Calculated properties

PET-OMAD-S+D3(BJ) (machine-learned potential) gives triclinic C6H2B2Cl2Se4 (#2) ((001) biaxial strain, ε∥ = -3%, ε⊥ = 0) a strain energy of 3.074 meV atom⁻¹ and an average in-plane stress (tensile positive) of -1.006 GPa.

HSE predicts that monoclinic PSb3Ti (#6) (uniaxial [010] strain of +1%) has an average DOS within approximately ±0.2 eV of the Fermi level of 0.456 states/eV per atom, a strain energy of 0.768 meV atom⁻¹ and a uniaxial normal stress (compression negative) of 1.006 GPa.

r²SCAN gives rhombohedral Hg2S3TeZn2 (#160) a V/N of 24.7 Å³/atom.

rev-vdW-DF2 gives trigonal Mo2STe7V2 (#156) (ε = +1% along [0001], all other strain components zero) an average nearest-neighbor distance of 2.662 Å, a shortest Mo–neighbor distance in the first coordination shell of 2.726 Å and a longest Mo–neighbour distance in the first coordination sphere of 2.728 Å.

GGA-PBEsol gives Mg4Co8Al3Si (Pm-3m) an enthalpy of formation of -0.24 eV/atom.

MACE-MPA-0 (machine-learned potential) gives monoclinic FeGe2MgZr (#12) (remark: without LO-TO splitting) an ω_max(Γ) of 281 cm-1.

AM05 predicts that B5AlN4P2 (R3) (+0.5% biaxial strain in the (0001) plane) has an average electron effective mass of 0.75 m₀.

OFR2 predicts that cubic PoY (#225) has a calculated energy band gap of 0.00 eV.

GGA-PBEsol gives NaBe4P3 (R-3m) a V/N of 14.2 Å³/atom.

r²SCAN gives AlIn3Ga4As6Sb2 (Pm) a V/N of 26.4 Å³/atom.

r²SCAN predicts that rhombohedral AsCuGeSe (#160) has an a-axis lattice constant of 3.949 Å, a unit cell dimension c of 19.33 Å, a crystallographic density Dx of 5.535 g/cm^3 and an average nearest-neighbor distance of 2.366 Å.

PBEsol+DMFT predicts that Mn2Co4AlGe (P4/mmm) (-1.5% uniaxial strain along [001]) has a highest long-lived on-site d-electron moment in the paramagnetic (PM) phase of 3.349 μB and a highest instantaneous on-site magnetic moment of the d electrons of 3.543 μB.